Calculated properties

Crystal  Space group  Case  Method  Remark  Result
ZnInGaO4 (indium gallium zinc oxide)  R3m  ordered model  r2SCAN + Boltzmann transport (3- and 4-phonon and isotope scattering)  not checked against measurements; the real, disordered material conducts heat much less well  κL ∥ c at 300 K 17.3 W/mK
GaN (gallium nitride)  -  lead replacing gallium (PbGa), charge -1, no free-carrier scattering, averaged over directions  HSE06 (partly with r2SCAN force constants) + T-matrix and Boltzmann transport  the same calculation in r2SCAN missed its lab check on dopants that give free carriers; the defect's scattering is probably a little low; rough, as it's largely extrapolated to long waves  300 K lattice thermal conductivity at a defect density of 1E21 cm-3 23.2 W/mK
ZnTe (zinc telluride)  -  gallium replacing zinc (GaZn), charge +1, no free-carrier scattering, 1e20 defects/cm³  r2SCAN + T-matrix and Boltzmann transport  this method missed its lab check on dopants that give free carriers; the defect's scattering is probably a little low  lattice thermal conductivity κL at 300 K for a boundary mean free path of 20 nm 2.92 W/mK; lattice thermal conductivity κL at 300 K for a boundary mean free path of 100 nm 6.27 W/mK; lattice thermal conductivity κL at 300 K for a boundary mean free path of 1000 nm 12.3 W/mK
wurtzite ZnO  P63mc  Au on Zn's site, charge +1, Au relaxed off the site, no free-carrier scattering, averaged over directions  r2SCAN + T-matrix and Boltzmann transport  this method missed its lab check on dopants that give free carriers; the defect's scattering is probably a little low; sensitive to a small gap between the defect's levels  κ_lat(300 K) at a defect concentration of 1×10¹⁷ cm⁻³ 48.0 W/mK; phononic thermal conductivity at 300 K with 1 × 10¹⁸ defects per cubic centimeter 47.2 W/mK; phonon contribution to the thermal conductivity at 300 K with 1 × 10¹⁹ defects per cm³ 41.8 W/mK; lattice thermal conductivity κL (300 K, 1e20 defects/cm³) 26.1 W/mK; 300 K lattice thermal conductivity at a defect density of 1E21 cm-3 9.57 W/mK
cubic indium oxide  -  selenium replacing oxygen (SeO), charge +4, Se relaxed off the site, like an interstitial beside a vacancy, no free-carrier scattering, 1e20 defects/cm³  PBEsol (partly with r2SCAN force constants) + T-matrix and Boltzmann transport  the same calculation in r2SCAN missed its lab check on dopants that give free carriers; the defect's scattering is probably a little low  LTC at 300 K with the defect modelled solely by changes in interatomic force constants 7.25 W/mK
monoclinic gallium oxide  -  lead replacing gallium (PbGa), octahedral Ga site, charge +1, no free-carrier scattering, 1e20 defects/cm³, averaged over directions  PBEsol (partly with r2SCAN force constants) + T-matrix and Boltzmann transport  the same calculation in r2SCAN missed its lab check on dopants that give free carriers; the defect's scattering is probably a little low  lattice thermal conductivity κL at 300 K for a boundary mean free path of 20 nm 5.01 W/mK; lattice thermal conductivity κL at 300 K for a boundary mean free path of 100 nm 7.42 W/mK; lattice thermal conductivity κL at 300 K for a boundary mean free path of 1000 nm 10.6 W/mK
zincblende boron phosphide  -  nitrogen in an interstitial position (N_{i}), charge -1, no free-carrier scattering, 1e20 defects/cm³  PBEsol (partly with r2SCAN force constants) + T-matrix and Boltzmann transport  the same calculation in r2SCAN missed its lab check on dopants that give free carriers; may not be converged in the phonon mesh; from a small supercell, whose images affect the defect strongly; rough, as an atom is too loosely held to be harmonic  lattice thermal conductivity κL at 300 K for a boundary mean free path of 20 nm 28.0 W/mK; lattice thermal conductivity κL at 300 K for a boundary mean free path of 100 nm 68.4 W/mK; lattice thermal conductivity κL at 300 K for a boundary mean free path of 1000 nm 144 W/mK
InN (indium nitride)  -  titanium replacing indium (TiIn), charge +1, no free-carrier scattering, 1e20 defects/cm³, averaged over directions  HSE06 (partly with r2SCAN force constants) + T-matrix and Boltzmann transport  the same calculation in r2SCAN missed its lab check on dopants that give free carriers; the defect's scattering is probably a little low; from a small supercell, whose images affect the defect strongly  LTC at 300 K with the defect modelled solely by changes in interatomic force constants 90.6 W/mK
monoclinic hafnium oxide  -  manganese replacing hafnium (MnHf), charge -2, 5 unpaired electrons, no free-carrier scattering, 1e20 defects/cm³, averaged over directions  PBEsol (partly with r2SCAN force constants) + T-matrix and Boltzmann transport  the same calculation in r2SCAN missed its lab check on dopants that give free carriers; the defect's scattering is probably a little low; leaves out scattering by the defect's spin or reorientation; the host's anharmonic force constants fit less well than usual  lattice thermal conductivity κL at 300 K for a boundary mean free path of 20 nm 4.82 W/mK; lattice thermal conductivity κL at 300 K for a boundary mean free path of 100 nm 7.29 W/mK; lattice thermal conductivity κL at 300 K for a boundary mean free path of 1000 nm 10.0 W/mK
AlAs (aluminum arsenide)  -  fluorine in an interstitial position (F_{i}), charge -1, no free-carrier scattering, 1e20 defects/cm³  r2SCAN + T-matrix and Boltzmann transport  this method missed its lab check on dopants that give free carriers; the defect's scattering is probably a little low  lattice thermal conductivity κL at 300 K for a boundary mean free path of 20 nm 7.17 W/mK; lattice thermal conductivity κL at 300 K for a boundary mean free path of 100 nm 15.4 W/mK; lattice thermal conductivity κL at 300 K for a boundary mean free path of 1000 nm 29.6 W/mK
4H-silicon carbide  -  tungsten replacing carbon (WC), 4H polytype, hexagonal (h) C site, charge +2, W relaxed off the site, like an interstitial beside a vacancy, no free-carrier scattering, averaged over directions  PBEsol (partly with r2SCAN force constants) + T-matrix and Boltzmann transport  the same calculation in r2SCAN missed its lab check on dopants that give free carriers; the defect's scattering is probably a little low; from a small supercell, whose images affect the defect strongly  κ_lat(300 K) at a defect concentration of 1×10¹⁷ cm⁻³ 416 W/mK; phononic thermal conductivity at 300 K with 1 × 10¹⁸ defects per cubic centimeter 363 W/mK; phonon contribution to the thermal conductivity at 300 K with 1 × 10¹⁹ defects per cm³ 218 W/mK; lattice thermal conductivity κL (300 K, 1e20 defects/cm³) 78.5 W/mK
Si (silicon)  -  copper in an interstitial position (Cu_{i}), neutral, 1 unpaired electron, 1e20 defects/cm³  r2SCAN + T-matrix and Boltzmann transport  this method missed its lab check; leaves out scattering by the defect's spin or reorientation; sensitive to a small gap between the defect's levels  lattice thermal conductivity κL at 300 K for a boundary mean free path of 20 nm 14.7 W/mK; lattice thermal conductivity κL at 300 K for a boundary mean free path of 100 nm 30.2 W/mK; lattice thermal conductivity κL at 300 K for a boundary mean free path of 1000 nm 46.9 W/mK